DFT results

With r²SCAN, we obtain for intermetallic Fe<sub>2</sub>Co<sub>5</sub>Ni<sub>5</sub> (No. 12) a transport spin polarization (negative if minority spins dominate) of 76 %, a min. plasma freq. over all directions of 5.64 eV, a ħω_p (largest principal component) of 6.33 eV, a product of bulk resistivity and electron mean free path of 9.6 10⁻¹⁶ Ω m², a resistivity × electron MFP, best axis of 7.9 10⁻¹⁶ Ω m² and a ρλ figure of merit along the least favorable axis of 12.2 10⁻¹⁶ Ω m². With r2SCAN+rVV10, we obtain for the (110) face of zinc-blende GeSi (atoms: as cut, against: water) a semilocal ionisation potential IP = E<sub>vac</sub> − E<sub>V</sub> of 5.24 eV, an electron affinity at the semilocal level of 4.52 eV, a driving force for photocatalytic hydrogen evolution at pH 7 (semilocal DFT) of -0.49 eV, a band-edge overpotential available for oxygen evolution at pH 7 from non-hybrid DFT of -0.01 eV and a limiting driving force for water splitting at pH 7 (semilocal DFT) of -0.49 eV. With r2SCAN+rVV10, we obtain for Hf3CuO (Cmcm) a mass per unit volume of 13.10 g/cm3, a decomposition energy (negative if stable) of 17 meV/atom, an atomisation energy per atom of 6.65 eV per atom and a Fermi-level density of states of 0.76 per eV per atom. With HSE, we obtain for SiSe (No. 36) a magnetic moment of 0.00 μB per atom. Calculations on Ga2Ti2O7 (P2/m) with r²SCAN yield a V/N of 10.8 Å3/atom. Calculations on the (10-11) face of Ca<sub>7</sub>Ta<sub>12</sub>SiO<sub>38</sub> (No. 146) with r²SCAN yield a surface formation energy of 0.76 J/m². With HSE, we obtain for Bi<sub>8</sub>CuAl<sub>7</sub>(BO<sub>3</sub>)<sub>16</sub> (No. 1) a calculated band gap E<sub>g</sub> of 2.17 eV. Calculations on intermetallic ScZr<sub>2</sub>Bi (No. 82) with r2SCAN+rVV10 yield a surface energy weighted by Wulff facet area fractions of 1.35 J/m², a relative area of the most exposed facet family in the Wulff construction of 36 %, a flatness of the Wulff polyhedron of 1, an elongation of the equilibrium morphology of 1.06, an ECS sphericity of 0.95 and a formation energy E<sub>f</sub> of 5 nm NPs of -0.148 eV per atom.